Calculated properties

When MgZn$_7$S$_2$O$_6$ (space group No. 156) is calculated with SevenNet-l3i5 (machine-learned potential), the enthalpy of formation is -1.4 eV/atom.